Calculated properties

Q: What does PET-MAD-S 1.6 (machine-learned potential) give for Si8Ge3C (Pm) (remark: doubtful: the cell and its end members may not have kept one structure)?
A: The energy of mixing from Si2C and Si2Ge in the Pm structure is 62.97 meV/atom.

Task: estimate the GGA-PBE result for FeCoNi2B2 (Fmm2).
Answer: net moment 0.5 μB per atom

Q: What does WC give for a film with its surfaces parallel to the (001) planes of tin (about 9 Å thick)?
A: The calculated band gap is 0.0 eV.

Experiment gives Mo (bcc, Im-3m) a mean surface energy of 2.2 J/m².
Task: estimate the MACE-MPA-0 (machine-learned potential) result for molybdenum (111) (7.2 Å film).
Answer: surface energy 3.2 J/m²

Q: What does GGA-PBE give for Pt2B (10-10) (P63/mmc) (7.6 Å film) (remark: doubtful: the cells may differ in a second way, such as a distortion that only some of them made, so their differences needn't come from the stated change)?
A: The mean distance to the nearest neighbour is 2.139 Å, the distance between the film's outermost nuclei is 6.885 Å and the shortest distance between two atoms is 2.089 Å.

Task: estimate the GGA-PBEsol result for Y3Si2I (P-3m1).
Answer: lattice constant a 4.136 Å, lattice constant c 10.61 Å, density 4.749 g/cm³, mean distance to the nearest neighbour 2.879 Å and shortest distance between two atoms 2.774 Å

Q: What does r²SCAN give for TiNbSi4 (P21/m)?
A: The calculated band gap is 0.0 eV.

Q: What does GGA-PBE give for RbAgC2N2 (R-3)?
A: The density is 2.458 g/cm³, the mean distance to the nearest neighbour is 1.631 Å, the lattice constant a is 8.011 Å, the lattice constant c is 26.84 Å and the mean distance from Ag to its 2 nearest neighbours is 2.036 Å.

Task: estimate the GGA-PBEsol result for W substituting for Ti (site 2 of 2) in Ti2AgAl5 (P2) (25% W).
Answer: density of states within about 0.4 eV of the Fermi level 0.641 states/eV per atom

Task: estimate the PBE+D3 result for sodium lanthanum oxide (11-20) (R-3m) (7.3 Å film).
Answer: electron affinity 0.6 eV

Q: What does GGA-PBE give for the point defect Au_Co (site 3 of 5) in RhCo2 (P-6m2) (4.17% Au)?
A: The lattice constant a is 2.632 Å, the lattice constant c is 25.04 Å, the mean distance from the doped site to its 12 nearest neighbours is 2.654 Å and the change in volume per atom is 1.525 %.

Q: What does r²SCAN give for Zr8N5 (P-4m2)?
A: The density of states within about 0.4 eV of the Fermi level is 0.458 states/eV per atom.

Q: What does GGA-PBEsol give for the (100) surface of Fe2Ni3 (C2/m) (7.2 Å film)?
A: The net moment is 1.5 μB per atom.

Task: estimate the AM05 result for ordered In0.25Ga0.75AlO3 (R3).
Answer: hole mass (harmonic mean over directions) 2.236 m_e

Task: estimate the GGA-PBEsol result for a film with its surfaces parallel to the (001) planes of gold dioxide (about 7 Å thick, with Ag for the outermost Au).
Answer: density of states within about 0.2 eV of the Fermi level 1.459 states/eV per atom

Q: What does HSE06@PBE give for a 2D form of ordered In0.5Ga0.5S0.5Se0.5 (R3m) (2 layers) (remark: doubtful)?
A: The ionization potential is 6.6 eV.